Calculated properties

With transition-state theory on optB88-vdW//r2SCAN+rVV10, we obtain for the reaction C7H18NSi* → CH2* + C6H16NSi* at a full inhibitor layer of (diethylamino)trimethylsilane (bound by SiMe3(NEt2) → SiC7H18N* + ½ H2; 1.9 per nm²) on Ru(0001) (clean surface) (1.57 nm² cell) (remark: r2SCAN+rVV10 missed its lab check on layers' densities and losses; faster ways of decomposing weren't searched; the product can fall back, so it assumes a further step that takes 1 s; the products may lie far above their lowest places; with estimated vibrations) a log10(net TOF / s⁻¹) at 150 °C, without competing reactions of -0.2, a log10(net TOF / s⁻¹) at 250 °C, without competing reactions of -0.2, a log10(net TOF / s⁻¹) at 350 °C, without competing reactions of -0.3 and a log10(net TOF / s⁻¹) at 450 °C, without competing reactions of -0.3.
Calculations on the reaction O-H* + MoO2Cl2 → O-MoO2Cl* + HCl at a full inhibitor layer of phenol (bound by phenol + OH* → C6H5O* + H2O; 4.1 per nm²), less one molecule per cell, on amorphous SiO2 with 4.1 OH per nm² (1.45 nm² cell, gas at 10 Pa) with transition-state theory on ωB97M-V//r2SCAN+rVV10 (remark: not checked against measurements; one patch of a glass that a learned potential made; the slab has a lower form; with estimated vibrations) yield a log10(net TOF / s⁻¹) at 250 °C, without competing reactions of -9.5, a log10(net TOF / s⁻¹) at 400 °C, without competing reactions of -7.6 and a log10(net TOF / s⁻¹) at 550 °C, without competing reactions of -6.3.